Computed values

Compound  Space group  System  Functional  Remark  Result
Pb4SSe3  Imm2  substitutional Sb impurity at the Pb site (site 2 of 3), 1 in 16  HSE  -  calculated widest band gap in the vicinity of the Fermi level 0.459 eV; calculated energy gap between occupied and unoccupied states 0.000 eV
Zr2BN  Cmcm  (001)-oriented surface, 12.7 Å film  HISS  -  calculated energy gap 0.00 eV
TaAu  -  (101)-oriented film, about 12 Å thick ({111} on the underlying cubic axes), with Zr for the outermost Ta  HSE  -  density of electronic states g(E) within roughly 0.2 eV on either side of the Fermi level 0.548 states/eV per atom
Ta5VPt2  P-4m2  substitutional Al impurity at the Pt site, 1 in 8  r²SCAN+D3(BJ)-ATM  -  density of electronic states g(E) within roughly 0.4 eV on either side of the Fermi level 0.788 states/eV per atom; near-EF spin polarization 9.77 %; total magnetization of the cell 3.597 μB; max. atomic spin moment ms 1.158 μB
SbH4Br  P4/nmm  -  vdW-DF3-opt2  -  K0 21 GPa
Pt2Ag  P3  substitutional Au impurity at the Pt site (site 1 of 4), 1 in 24  r²SCAN  -  density of electronic states g(E) within roughly 0.4 eV on either side of the Fermi level 0.771 states/eV per atom
PtAu4Cu5  P4/mmm  (101)-oriented surface, 11.0 Å film  r²SCAN  -  surface energy γ 1.46 J/m^2
Nb3S  Pm-3n  -  GGA-PBEsol  -  density of electronic states g(E) within roughly 0.4 eV on either side of the Fermi level 0.547 states/eV per atom; Voigt–Reuss–Hill shear modulus 81.15 GPa; aggregate Young's modulus Y (VRH) 212.1 GPa; elastic stiffness coefficient c11 289.7 GPa; elastic stiffness coefficient c12 129.4 GPa; elastic stiffness coefficient c44 81.82 GPa
HfTi3O8  Cm  -  SCAN+rVV10  -  calculated widest band gap in the vicinity of the Fermi level 2.779 eV; calculated energy gap between occupied and unoccupied states 2.779 eV
PtAlO4  I41md  -  r²SCAN  -  a 6.282 Å; c lattice constant 5.983 Å
Ca4N2ClI  R-3m  substitutional As impurity at the N site, 1 in 8  r²SCAN  -  a 3.808 Å; c lattice constant 41.65 Å; average distance from the dopant site to its 6 nearest neighbors 2.715 Å; ΔV/V (per-atom volumes) 4.613 %
CoPt2Ni  R-3m  (11-20)-oriented surface, 6.7 Å film  HISS  doubtful: it includes the strain energy of another functional's geometry  surface energy γ 2.00 J/m^2
Li2TlAsS4  I-42m  -  HSE  -  a 6.616 Å; c lattice constant 8.362 Å; volumetric mass density 3.824 g/cm3; average nearest-neighbor distance ⟨dNN⟩ 2.389 Å; minimum distance between any two atoms 2.171 Å
OsTeSe  P2/m  -  r²SCAN  -  a 5.153 Å; b 3.954 Å; c lattice constant 6.235 Å; volumetric mass density 10.39 g/cm3; average nearest-neighbor distance ⟨dNN⟩ 2.543 Å; avg. distance from Os to its 6 NNs 2.567 Å
In6Ga2TeSe7  Cm  -  PBEsol+D3(BJ)  -  effective mass of electrons 0.09 mₑ
Mn3GeC  R-3m  substitutional Al impurity at the Ge site, 1 in 7  GGA-PBEsol  -  substitution energy E_sub -0.55 eV